Simulation summary

monoclinic Ge2O7SnZn (C2) by mBJ => hole mass (harmonic mean over directions) 2.485 m_e